Simulation summary

* GeBi2Te4 [R3m], isolated sheet, 1-layer: rVV10 cleavage energy E_cl 0.46 J m-2
* PdSeS [Pca21]: DFT-PBEsol length of lattice vector a 7.434 Å, unit cell dimension b 5.715 Å, c lattice constant 5.621 Å, density ρ 6.048 g/cc, average nearest-neighbor distance 2.276 Å, shortest interatomic distance 2.253 Å
* SnGeTe2 [Cm], (010) surface, 6.4 Å film: DFT-HSE06 electron affinity (EA) 4.09 eV
* scheelite zirconium orthogermanate(0 0 1) surface, 5.3 Å thick film: DFT-r2SCAN average nearest-neighbor distance 1.832 Å, separation of the film's two opposite outermost atomic planes 4.380 Å, shortest interatomic distance 1.781 Å